{"compound": "Cu5Ni2Pt", "space_group": "Pbam, orthorhombic", "system": "silver replacing nickel (Ag_Ni), 1/8 substitution", "method": "TM", "near-Fermi-level density of states (DOS, window half-width ≈ 0.4 eV) [states/eV per atom]": 0.753}
{"compound": "Ga2In4P5As", "space_group": "Cm, monoclinic", "system": "neutral vacant indium site (Va_In) (site 1 of 4), pure-element reservoirs, 36-atom supercell", "method": "LDA", "remark": "doubtful: it includes the strain energy of another functional's geometry", "formation energy E_f [eV]": 3.82}
{"compound": "CaF2-type nickel disilicide", "system": "copper replacing silicon (Cu_Si), 1/32 substitution", "method": "HSE06", "remark": "doubtful", "near-Fermi-level density of states (DOS, window half-width ≈ 0.4 eV) [states/eV per atom]": 0.217}
{"compound": "K5H3F2 (110) surface", "space_group": "C2/m, monoclinic", "system": "t_film = 14.6 Å", "method": "r2SCAN", "vertical distance between the film's topmost and bottommost nuclei [Å]": 13.99, "shortest interatomic distance [Å]": 2.399}
{"compound": "AgSrTeF", "space_group": "P4/nmm, tetragonal", "system": "phosphorus replacing tellurium (P_Te), 1/8 substitution", "method": "MACE-MPA-0 (machine-learned potential)", "substitutional energy [eV]": 1.22}
{"compound": "Rh5VSc2B2", "space_group": "P4/mbm, tetragonal", "method": "r2SCAN", "near-Fermi-level density of states (DOS, window half-width ≈ 0.4 eV) [states/eV per atom]": 0.391, "spin polarisation near the Fermi level [%]": 38.83, "largest local magnetic moment (spin contribution) [μ_B]": 1.331}
{"compound": "PtHfSi2 (010) surface", "space_group": "Pmn2_1, orthorhombic", "system": "t_film = 17.1 Å", "method": "LDA", "remark": "doubtful: it includes the strain energy of another functional's geometry", "surface energy σ [J/m2]": 2.07}
{"compound": "Cd3PbSSe3", "space_group": "Pmm2, orthorhombic", "system": "neutral vacant selenium site (Va_Se) (next to 3 Cd and 1 Pb), pure-element reservoirs, 32-atom supercell", "method": "PBEsol", "formation energy E_f [eV]": 2.04}